## ordered WS₀.₂₅Se₁.₇₅ [P3m1, No. 156]
PBE+D3(BJ) results
theoretical largest energy gap near the Fermi level: 0.742 eV
theoretical occupied-unoccupied gap: 0.742 eV

## CdFeBr4 [C2/m]
rVV10 results
mean atomic volume: 27 Å³/atom

## germanium monosulfide, sheet
PBE results
EA: 3.3 eV

## Ru2ZnGe [P4/mmm], (110) surface, 8.4 Å film
r²SCAN results
work function φ: 4.7 eV

## Ga₂NP [P4̄m2, No. 115], C_N, 1 of 8 replaced
PBEsol results
remark: doubtful: it includes the strain energy of another functional's geometry
ΔE_sub: 2.1 eV

## InGa₂Al₃As₂P₄ [P1, No. 1]
PW91 results
remark: doubtful: it includes the strain energy of another functional's geometry
formation energy per atom: -0.5 eV/atom

## hcp aluminum [P6₃/mmc, No. 194], (112̄0)-oriented surface, 4.3-Å-thick slab
PBE results
D(E) averaged from about 0.2 eV below to about 0.2 eV above E_F: 0.448 states/eV per atom

## Y₂Lu₂S₅O [C2, No. 5]
MACE-MPA-0 (machine-learned potential) results
mean atomic volume: 23 Å³/atom

## In₄AlP₃Sb₂ [R3m, No. 160], (010)-oriented surface, 4.3-Å-thick slab
PBEsol results
E_vac − E_VBM: 5.2 eV

## InGa₂AlO₆ [R3, No. 146], neutral V_In, pure-element reservoirs, 40-atom supercell
WC results
remark: doubtful: it includes the strain energy of another functional's geometry
ΔE_f: 8.0 eV

## ordered Sn₀.₅Si₂.₅N₄ [R3̄m, No. 166], neutral V_N (next to 4 Si), 28-atom host supercell
mBJ results
cell spin magnetic moment: 1 μB
maximum site-projected spin moment: 0.251 μB

## TiW₂ [Fmmm, No. 69], (100)-oriented surface, 4.7-Å-thick slab
PBEsol results
mean NN distance: 2.547 Å
film thickness (nucleus to nucleus): 3.072 Å
shortest nearest-neighbor distance: 2.509 Å

## ordered Ga₀.₂Al₀.₈N [R3m, No. 160], Ge_Ga, 1 of 4 replaced
PET-OMat-S (machine-learned potential) results
ΔE_sub: 0.8 eV

## Ti₆GaPb [P6̄m2, No. 187], neutral Pb_Ti (site 2 of 2), pure-element reservoirs, 24-atom supercell
PET-MAD-S 1.6 (machine-learned potential) results
ΔE_f: 1.3 eV

## CsCl-type iron monoaluminide
PBE results
magnetic moment per atom: 0.4 Bohr magnetons per atom

## GeSc₂S₄ [I4̄m2, No. 119], (100)-oriented surface, 7.8-Å-thick slab
PBEsol results
mean NN distance: 2.465 Å
film thickness (nucleus to nucleus): 5.922 Å
shortest nearest-neighbor distance: 2.383 Å

## HfZrCN [P4/mmm, No. 123]
PBE results
D(E) averaged from about 0.4 eV below to about 0.4 eV above E_F: 0.229 states/eV per atom

## Ge2SeS, sheet
PBEsol results
EA: 3.5 eV

## dicesium trisulfide [Cmc2₁, No. 36], (100)-oriented surface, 15.1-Å-thick slab
PBEsol results
EA: 2.9 eV

## WTeCr2O12 [P4]
PBEsol results
mean atomic volume: 12 Å³/atom

## 1T-chromium ditelluride, sheet, 2L
LDA results
theoretical electronic band gap: 0.0 eV

## FeCo₄ [I4/mmm, No. 139]
MACE-MPA-0 (machine-learned potential) results
G_Hill: 70.91 GPa
Young's modulus (Voigt–Reuss–Hill average): 185.4 GPa
C11: 263.0 GPa
C12: 48.06 GPa
C13: 158.2 GPa
C33: 236.6 GPa

## NiCu5 [Cmmm], (010) surface, 10.6 Å film
PBEsol results
work function φ: 4.7 eV

## hexagonal close-packed lutetium, (0001)-oriented surface, 13.4-Å-thick slab
PBE results
D(E) averaged from about 0.2 eV below to about 0.2 eV above E_F: 2.022 states/eV per atom